First-principles data

rVV10 predicts that SSeTe2Ti2 [P3m1] has a volume of 24.8 Å³/atom. HSE06 hybrid DFT gives rhombohedral Sn$_{4}$SiGe$_{5}$ [R3m] a volume of 27.2 Å³/atom.